First-principles data

Pa2H2SeS2 [R-3m]
functional: r2SCAN+rVV10
nearest-neighbour bond length d(Pa–H): 2.25 Å
nearest-neighbour bond length d(Pa–S): 2.72 Å
nearest-neighbour bond length d(H–Se): 2.93 Å

SrCa4(PO4)3F [P63]
functional: HSE06
calculated band gap Eg: 7.48 eV

FrY(SeO4)2 [P-3]
functional: r2SCAN shifted to the HSE06 gap
refractive index perpendicular to the c axis at 589 nm: 1.63
refractive index along the c axis at 589 nm: 1.64

Y4GaCSb [Cmcm]
functional: r²SCAN
maximum ρλ over the transport axes: 144 ×10⁻¹⁶ Ω m²

CdMnIn2Cl6 [R-3]
functional: r2SCAN+U+rVV10
me* (∥ ab): 0.58 m₀
me* along c: 0.48 m₀

YAl2Sn [P4/mmm]
functional: r²SCAN
mean atoms-in-molecules (AIM) charge on Y: 1.40 e
mean atoms-in-molecules (AIM) charge on Al: -0.18 e
mean atoms-in-molecules (AIM) charge on Sn: -1.04 e

Mg3RhBi [Pmma]
functional: r²SCAN
Vzz at the Rh nucleus: -10.5 ×10²¹ V/m²
Rh quadrupolar asymmetry parameter ηQ: 0.35
Vzz at the Bi nucleus: 45.6 ×10²¹ V/m²
Bi quadrupolar asymmetry parameter ηQ: 0.06
Bi quadrupolar coupling magnitude: 465 MHz
highest nuclear quadrupole resonance frequency of bismuth: 77.5 MHz

Gd3VO5(OH)3 [P21/m]
functional: r2SCAN+U
energy above hull (E_hull): 0.0 meV/atom
ρ: 6.44 g cm⁻³

Al2SbTe4 [P4/nnc]
functional: r2SCAN+rVV10
mean energy of the filled tellurium 5s states measured from the valence band edge: -10.75 eV
Te 5p orbital occupancy per atom: 4.3
mean energy of the filled tellurium 5p states measured from the valence band edge: -2.33 eV

CaYZnAl [P4mm]
functional: r²SCAN
saturation magnetization: 0.015 T
spin polarization at the Fermi level: -3 %

Ba5Au4Zn [P4/mmm]
functional: r²SCAN
average volume per atom: 32.1 A^3/atom

NaRaPO4 [P3m1]
functional: r²SCAN
average volume per atom: 14.9 A^3/atom